Relaxed structures from a DFT study of the Zn vacancy at the perfect basal screw dislocation in ZnO (P63mc)

They can include metastable forms and reference structures, such as a clean host or a free molecule. Learned potentials proposed many of the starting structures, and made any amorphous part.

The defect in the perfect supercell (O288Zn287, charge +1, net moment 1.8 μB), relaxed in r2SCAN:
575
Lattice="16.8108 -15.6338 0 16.8108 15.6338 0 0 0 12.941" pbc="T T T"
O 18.679 -13.455 0
Zn 14.946 -13.038 -0.001
O 14.937 -11.058 0
O 20.574 -11.057 0
Zn 18.679 -10.502 0.001
Zn 13.072 -10.432 0
O 13.07 -8.453 -0.001
O 18.679 -8.495 0
O 24.286 -8.454 0
Zn 9.334 -7.824 -0.001
Zn 14.941 -7.832 -0.001
Zn 20.538 -7.85 0
O 14.94 -5.853 0
O 20.545 -5.865 0
O 9.332 -5.845 0
O 26.154 -5.848 0.001
Zn 7.464 -5.216 0
Zn 13.073 -5.225 0
Zn 18.679 -5.234 0
Zn 24.285 -5.224 0.001
O 18.679 -3.254 0
O 7.457 -3.236 -0.001
O 13.072 -3.245 0
O 24.285 -3.245 0
O 29.891 -3.242 0
Zn 3.703 -2.588 0
Zn 9.327 -2.616 -0.001
Zn 14.942 -2.624 0
Zn 20.546 -2.624 0
Zn 26.153 -2.618 0
O 9.329 -0.636 -0.001
O 14.941 -0.645 0
O 20.546 -0.645 0
O 26.148 -0.639 0
O 31.741 -0.633 0
Zn 7.457 -0.015 -0.001
Zn 13.074 -0.015 0
Zn 18.678 -0.018 0
Zn 24.28 -0.014 0
Zn 29.88 -0.005 0.001
O 7.473 1.965 -0.001
O 13.074 1.963 -0.001
O 18.678 1.96 -0.001
O 24.281 1.964 -0.001
O 29.882 1.973 -0.001
Zn 3.724 2.563 0
Zn 9.339 2.594 -0.001
Zn 14.943 2.589 -0.001
Zn 20.546 2.587 -0.001
Zn 26.147 2.596 -0.001
O 9.343 4.573 0
O 14.943 4.567 0
O 20.547 4.565 0
O 26.147 4.574 -0.001
Zn 7.474 5.201 0.001
Zn 13.076 5.198 0
Zn 18.678 5.189 0
Zn 24.279 5.199 0
O 13.075 7.176 0
O 18.678 7.167 -0.001
O 24.279 7.178 -0.001
Zn 9.343 7.807 0
Zn 14.945 7.799 0
Zn 20.547 7.791 -0.001
O 14.945 9.776 0
O 20.546 9.768 0
Zn 13.082 10.413 0.001
Zn 18.677 10.384 0
Zn 14.951 13.02 0.001
O 15.864 -13.663 1.622
Zn 17.751 -13.074 1.608
O 12.136 -11.057 1.617
O 17.731 -11.061 1.64
Zn 15.874 -10.439 1.62
Zn 21.485 -10.436 1.618
O 10.268 -8.452 1.617
O 15.872 -8.458 1.618
O 21.485 -8.455 1.621
Zn 12.137 -7.827 1.617
Zn 17.748 -7.85 1.609
Zn 23.35 -7.829 1.617
O 6.533 -5.85 1.616
O 17.745 -5.866 1.616
O 12.136 -5.848 1.617
O 23.351 -5.85 1.618
Zn 10.269 -5.221 1.617
Zn 15.879 -5.232 1.617
Zn 21.48 -5.231 1.615
Zn 27.089 -5.222 1.618
O 4.656 -3.254 1.615
O 15.876 -3.252 1.617
O 21.482 -3.251 1.617
O 10.266 -3.241 1.615
O 27.089 -3.242 1.618
Zn 6.515 -2.608 1.615
Zn 12.136 -2.619 1.616
Zn 17.744 -2.624 1.617
Zn 23.348 -2.622 1.618
Zn 28.957 -2.615 1.617
O 6.541 -0.63 1.631
O 12.136 -0.64 1.616
O 17.744 -0.646 1.617
O 23.348 -0.643 1.618
O 28.947 -0.636 1.618
Zn 4.649 -0.005 1.611
Zn 10.27 -0.012 1.615
Zn 15.876 -0.017 1.617
Zn 21.48 -0.017 1.618
Zn 27.08 -0.009 1.617
Zn 32.701 -0.007 1.605
O 4.68 1.972 1.625
O 10.273 1.967 1.617
O 15.876 1.961 1.617
O 21.48 1.961 1.617
O 27.082 1.969 1.617
Zn 6.541 2.597 1.617
Zn 12.142 2.593 1.617
Zn 17.744 2.587 1.617
Zn 23.347 2.591 1.617
Zn 28.949 2.599 1.616
O 6.547 4.575 1.621
O 12.143 4.571 1.618
O 17.745 4.565 1.618
O 23.348 4.569 1.617
Zn 10.276 5.202 1.617
Zn 15.877 5.193 1.618
Zn 21.48 5.193 1.618
Zn 27.079 5.203 1.617
O 10.277 7.18 1.618
O 15.876 7.171 1.618
O 21.48 7.171 1.619
Zn 12.145 7.807 1.617
Zn 17.745 7.791 1.618
Zn 23.345 7.805 1.617
O 12.146 9.786 1.618
O 17.745 9.767 1.619
Zn 15.882 10.406 1.616
Zn 21.474 10.407 1.615
O 15.884 12.378 1.611
Zn 17.76 13.046 1.593
O 0.844 -0.697 1.775
O 18.681 -13.662 3.248
Zn 14.94 -13.039 3.237
O 14.935 -11.06 3.239
O 20.55 -11.056 3.239
Zn 13.07 -10.432 3.236
Zn 18.678 -10.437 3.236
O 13.071 -8.453 3.235
O 18.68 -8.456 3.238
O 24.287 -8.451 3.236
Zn 9.335 -7.825 3.234
Zn 14.941 -7.83 3.234
Zn 20.547 -7.831 3.235
O 14.94 -5.851 3.235
O 20.547 -5.852 3.236
O 9.333 -5.846 3.234
O 26.155 -5.847 3.236
Zn 7.465 -5.219 3.233
Zn 13.073 -5.224 3.234
Zn 18.677 -5.232 3.232
Zn 24.285 -5.223 3.235
O 18.678 -3.252 3.234
O 7.461 -3.239 3.229
O 13.071 -3.245 3.234
O 24.286 -3.244 3.236
O 29.897 -3.239 3.233
Zn 3.732 -2.612 3.231
Zn 9.331 -2.616 3.233
Zn 14.941 -2.622 3.233
Zn 20.546 -2.625 3.234
Zn 26.154 -2.617 3.236
O 3.742 -0.632 3.245
O 9.339 -0.637 3.236
O 14.941 -0.643 3.234
O 20.546 -0.645 3.235
O 26.151 -0.638 3.237
O 31.738 -0.63 3.237
Zn 1.874 -0.005 3.214
Zn 7.474 -0.004 3.241
Zn 13.074 -0.014 3.233
Zn 18.678 -0.018 3.235
Zn 24.282 -0.014 3.236
Zn 29.877 -0.005 3.235
O 7.477 1.973 3.238
O 13.074 1.964 3.235
O 18.678 1.96 3.235
O 24.282 1.965 3.235
O 29.879 1.972 3.236
Zn 3.735 2.599 3.232
Zn 9.344 2.598 3.235
Zn 14.943 2.59 3.235
Zn 20.546 2.588 3.235
Zn 26.148 2.595 3.235
O 9.345 4.576 3.237
O 14.943 4.568 3.236
O 20.547 4.566 3.236
O 26.148 4.574 3.235
Zn 7.477 5.204 3.237
Zn 13.077 5.2 3.235
Zn 18.678 5.192 3.236
Zn 24.279 5.2 3.235
O 13.078 7.179 3.235
O 18.679 7.17 3.238
O 24.279 7.179 3.235
Zn 9.344 7.808 3.235
Zn 14.946 7.805 3.235
Zn 20.546 7.799 3.235
O 14.948 9.783 3.236
O 20.546 9.776 3.236
Zn 13.082 10.415 3.235
Zn 18.678 10.406 3.232
O 18.682 12.379 3.228
Zn 14.957 13.026 3.221
Zn 32.695 -0.016 4.844
O 15.884 12.399 4.848
Zn 17.756 13.025 4.84
O 15.876 -13.669 4.853
Zn 17.742 -13.036 4.853
O 12.136 -11.058 4.854
O 17.743 -11.058 4.858
Zn 15.875 -10.434 4.853
Zn 21.484 -10.43 4.854
O 10.269 -8.452 4.852
O 15.874 -8.455 4.853
O 21.484 -8.451 4.854
Zn 12.138 -7.827 4.852
Zn 17.743 -7.83 4.852
Zn 23.351 -7.826 4.853
O 17.743 -5.851 4.853
O 6.534 -5.847 4.852
O 12.137 -5.848 4.852
O 23.351 -5.847 4.854
Zn 10.269 -5.221 4.852
Zn 15.875 -5.226 4.853
Zn 21.482 -5.225 4.853
Zn 27.09 -5.22 4.853
O 4.666 -3.241 4.851
O 10.267 -3.242 4.85
O 15.874 -3.247 4.852
O 21.483 -3.246 4.853
O 27.092 -3.241 4.853
Zn 6.534 -2.614 4.852
Zn 12.137 -2.619 4.851
Zn 17.744 -2.624 4.852
Zn 23.35 -2.62 4.853
Zn 28.961 -2.616 4.851
O 0.945 -0.629 4.864
O 6.541 -0.635 4.856
O 12.14 -0.64 4.852
O 17.744 -0.645 4.852
O 23.349 -0.641 4.853
O 28.953 -0.636 4.856
Zn 4.676 -0.002 4.854
Zn 10.275 -0.01 4.852
Zn 15.876 -0.017 4.852
Zn 21.48 -0.017 4.853
Zn 27.084 -0.011 4.854
O 4.673 1.975 4.854
O 10.275 1.968 4.853
O 15.876 1.962 4.852
O 21.48 1.962 4.853
O 27.082 1.967 4.853
Zn 6.54 2.601 4.852
Zn 12.144 2.595 4.852
Zn 17.744 2.589 4.852
Zn 23.347 2.592 4.852
Zn 28.949 2.598 4.854
O 6.542 4.579 4.854
O 12.145 4.573 4.854
O 17.744 4.567 4.854
O 23.347 4.57 4.853
Zn 10.278 5.204 4.854
Zn 15.878 5.198 4.853
Zn 21.479 5.197 4.853
Zn 27.08 5.203 4.853
O 10.278 7.183 4.854
O 15.878 7.177 4.854
O 21.48 7.175 4.854
Zn 12.146 7.809 4.853
Zn 17.746 7.805 4.853
Zn 23.345 7.807 4.852
O 12.148 9.789 4.853
O 17.746 9.784 4.853
Zn 15.881 10.419 4.851
Zn 21.476 10.413 4.851
O 18.682 -13.658 6.471
Zn 14.943 -13.041 6.47
O 14.94 -11.062 6.47
O 20.549 -11.054 6.471
Zn 13.074 -10.432 6.47
Zn 18.68 -10.431 6.471
O 13.072 -8.454 6.47
O 18.679 -8.452 6.47
O 24.287 -8.45 6.471
Zn 9.336 -7.826 6.469
Zn 14.941 -7.828 6.47
Zn 20.547 -7.828 6.471
O 9.335 -5.847 6.47
O 14.939 -5.85 6.47
O 20.547 -5.849 6.471
O 26.155 -5.845 6.471
Zn 7.467 -5.221 6.47
Zn 13.072 -5.223 6.47
Zn 18.678 -5.226 6.471
Zn 24.286 -5.222 6.471
O 7.467 -3.242 6.47
O 13.071 -3.244 6.47
O 18.678 -3.247 6.471
O 24.288 -3.243 6.471
O 29.895 -3.238 6.471
Zn 3.736 -2.613 6.47
Zn 9.336 -2.616 6.47
Zn 14.941 -2.621 6.47
Zn 20.546 -2.622 6.471
Zn 26.155 -2.618 6.471
O 3.744 -0.634 6.47
O 9.341 -0.637 6.47
O 14.941 -0.642 6.47
O 20.546 -0.643 6.471
O 26.151 -0.639 6.471
O 31.763 -0.634 6.471
Zn 1.881 0 6.47
Zn 7.476 -0.006 6.47
Zn 13.075 -0.013 6.47
Zn 18.677 -0.018 6.47
Zn 24.282 -0.013 6.471
Zn 29.892 -0.011 6.471
O 7.474 1.972 6.47
O 13.075 1.965 6.47
O 18.678 1.961 6.47
O 24.281 1.965 6.47
O 29.885 1.967 6.47
Zn 3.737 2.603 6.47
Zn 9.342 2.598 6.47
Zn 14.944 2.592 6.47
Zn 20.545 2.589 6.47
Zn 26.147 2.596 6.47
O 9.343 4.576 6.471
O 14.944 4.57 6.47
O 20.546 4.567 6.47
O 26.147 4.574 6.47
Zn 7.476 5.205 6.471
Zn 13.079 5.203 6.471
Zn 18.678 5.197 6.47
Zn 24.279 5.201 6.47
O 13.079 7.182 6.471
O 18.679 7.176 6.47
O 24.28 7.18 6.47
Zn 9.344 7.809 6.471
Zn 14.947 7.811 6.47
Zn 20.545 7.807 6.47
O 14.95 9.791 6.471
O 20.545 9.786 6.47
Zn 13.081 10.415 6.471
Zn 18.677 10.417 6.47
O 18.676 12.397 6.47
Zn 14.954 13.019 6.47
O 15.876 -13.67 8.087
Zn 17.742 -13.036 8.088
O 12.136 -11.058 8.086
O 17.742 -11.058 8.084
Zn 15.875 -10.434 8.088
Zn 21.483 -10.43 8.089
O 10.269 -8.452 8.087
O 15.874 -8.455 8.087
O 21.484 -8.452 8.087
Zn 12.138 -7.827 8.087
Zn 17.743 -7.83 8.089
Zn 23.351 -7.826 8.088
O 17.743 -5.851 8.088
O 6.534 -5.847 8.088
O 12.137 -5.848 8.088
O 23.351 -5.847 8.088
Zn 10.269 -5.221 8.088
Zn 15.875 -5.226 8.088
Zn 21.482 -5.225 8.089
Zn 27.09 -5.22 8.089
O 4.666 -3.241 8.089
O 10.267 -3.242 8.089
O 15.874 -3.247 8.088
O 21.483 -3.246 8.088
O 27.092 -3.241 8.089
Zn 6.534 -2.614 8.088
Zn 12.138 -2.619 8.088
Zn 17.744 -2.624 8.089
Zn 23.35 -2.62 8.088
Zn 28.961 -2.616 8.09
O 0.945 -0.63 8.075
O 6.542 -0.635 8.084
O 12.141 -0.64 8.088
O 17.743 -0.645 8.088
O 23.349 -0.641 8.088
O 28.954 -0.636 8.086
Zn 4.676 -0.002 8.086
Zn 10.275 -0.01 8.087
Zn 15.876 -0.017 8.088
Zn 21.48 -0.017 8.088
Zn 27.084 -0.011 8.088
Zn 32.695 -0.016 8.097
O 4.672 1.975 8.087
O 10.275 1.968 8.087
O 15.876 1.962 8.087
O 21.48 1.962 8.087
O 27.082 1.967 8.087
Zn 6.539 2.601 8.087
Zn 12.144 2.595 8.087
Zn 17.744 2.589 8.087
Zn 23.347 2.592 8.087
Zn 28.949 2.598 8.085
O 6.542 4.579 8.087
O 12.144 4.573 8.087
O 17.744 4.567 8.086
O 23.347 4.57 8.087
Zn 10.278 5.204 8.088
Zn 15.878 5.198 8.088
Zn 21.479 5.197 8.087
Zn 27.08 5.203 8.087
O 10.278 7.183 8.088
O 15.878 7.177 8.087
O 21.48 7.175 8.086
Zn 12.146 7.809 8.088
Zn 17.746 7.805 8.087
Zn 23.345 7.807 8.087
O 12.148 9.789 8.089
O 17.746 9.784 8.087
Zn 15.881 10.419 8.091
Zn 21.476 10.413 8.09
O 15.884 12.399 8.093
Zn 17.756 13.024 8.099
O 18.681 -13.664 9.694
Zn 14.94 -13.039 9.703
O 14.935 -11.06 9.701
O 20.549 -11.057 9.703
Zn 13.07 -10.432 9.705
Zn 18.678 -10.437 9.706
O 13.071 -8.453 9.705
O 18.68 -8.456 9.703
O 24.287 -8.452 9.705
Zn 9.335 -7.825 9.705
Zn 14.941 -7.83 9.706
Zn 20.547 -7.831 9.706
O 14.94 -5.851 9.706
O 20.547 -5.852 9.706
O 9.333 -5.846 9.706
O 26.155 -5.847 9.706
Zn 7.465 -5.219 9.708
Zn 13.073 -5.224 9.706
Zn 18.677 -5.232 9.709
Zn 24.285 -5.223 9.707
O 18.678 -3.252 9.707
O 7.462 -3.24 9.71
O 13.071 -3.245 9.706
O 24.286 -3.244 9.706
O 29.897 -3.239 9.708
Zn 3.733 -2.613 9.709
Zn 9.331 -2.616 9.707
Zn 14.941 -2.622 9.707
Zn 20.546 -2.624 9.707
Zn 26.153 -2.617 9.706
O 3.743 -0.632 9.694
O 9.34 -0.637 9.704
O 14.941 -0.643 9.706
O 20.546 -0.645 9.706
O 26.151 -0.638 9.705
O 31.74 -0.63 9.705
Zn 1.875 -0.007 9.725
Zn 7.475 -0.004 9.699
Zn 13.074 -0.014 9.707
Zn 18.678 -0.018 9.706
Zn 24.282 -0.014 9.706
Zn 29.878 -0.005 9.708
O 7.476 1.973 9.702
O 13.074 1.964 9.705
O 18.678 1.961 9.704
O 24.282 1.965 9.705
O 29.879 1.971 9.704
Zn 3.733 2.598 9.709
Zn 9.344 2.598 9.705
Zn 14.943 2.59 9.704
Zn 20.546 2.588 9.704
Zn 26.148 2.595 9.705
O 9.345 4.576 9.705
O 14.943 4.569 9.704
O 20.546 4.567 9.704
O 26.148 4.574 9.705
Zn 7.477 5.204 9.705
Zn 13.077 5.2 9.706
Zn 18.678 5.193 9.704
Zn 24.279 5.2 9.705
O 13.077 7.179 9.706
O 18.679 7.171 9.703
O 24.279 7.179 9.705
Zn 9.344 7.808 9.706
Zn 14.946 7.805 9.705
Zn 20.546 7.799 9.704
O 14.948 9.783 9.705
O 20.546 9.776 9.705
Zn 13.082 10.415 9.707
Zn 18.679 10.406 9.709
O 18.682 12.378 9.711
Zn 14.957 13.025 9.72
O 0.843 -0.699 11.162
O 15.864 -13.664 11.318
Zn 17.751 -13.075 11.334
O 12.136 -11.057 11.322
O 17.732 -11.061 11.302
Zn 15.875 -10.439 11.321
Zn 21.485 -10.437 11.324
O 10.268 -8.452 11.323
O 15.872 -8.457 11.322
O 21.485 -8.456 11.321
Zn 12.137 -7.827 11.322
Zn 17.748 -7.849 11.331
Zn 23.35 -7.829 11.324
O 6.533 -5.85 11.324
O 17.745 -5.865 11.325
O 12.136 -5.848 11.323
O 23.351 -5.85 11.324
Zn 10.269 -5.221 11.324
Zn 15.879 -5.232 11.324
Zn 21.48 -5.231 11.327
Zn 27.089 -5.222 11.324
O 4.656 -3.255 11.325
O 15.876 -3.252 11.323
O 21.482 -3.251 11.324
O 10.266 -3.241 11.325
O 27.089 -3.242 11.324
Zn 6.515 -2.608 11.324
Zn 12.136 -2.619 11.324
Zn 17.744 -2.624 11.324
Zn 23.348 -2.622 11.324
Zn 28.957 -2.615 11.324
O 6.542 -0.63 11.308
O 12.136 -0.64 11.324
O 17.744 -0.645 11.323
O 23.348 -0.643 11.323
O 28.947 -0.636 11.324
Zn 4.651 -0.005 11.328
Zn 10.27 -0.012 11.325
Zn 15.876 -0.017 11.323
Zn 21.48 -0.017 11.323
Zn 27.08 -0.009 11.324
Zn 32.701 -0.007 11.338
O 4.679 1.972 11.315
O 10.273 1.967 11.323
O 15.876 1.961 11.322
O 21.48 1.961 11.322
O 27.082 1.969 11.323
Zn 6.54 2.597 11.322
Zn 12.142 2.593 11.323
Zn 17.744 2.587 11.322
Zn 23.347 2.591 11.322
Zn 28.949 2.599 11.323
O 6.547 4.575 11.321
O 12.143 4.571 11.323
O 17.744 4.565 11.322
O 23.348 4.569 11.322
Zn 10.276 5.202 11.324
Zn 15.877 5.193 11.323
Zn 21.48 5.193 11.322
Zn 27.079 5.203 11.323
O 10.277 7.18 11.323
O 15.876 7.171 11.322
O 21.48 7.171 11.321
Zn 12.145 7.807 11.323
Zn 17.745 7.791 11.322
Zn 23.345 7.805 11.322
O 12.146 9.787 11.323
O 17.745 9.768 11.321
Zn 15.882 10.406 11.326
Zn 21.474 10.407 11.325
O 15.884 12.378 11.331
Zn 17.759 13.042 11.346
O 3.913 -0.696 12.939
O 18.676 12.357 12.939
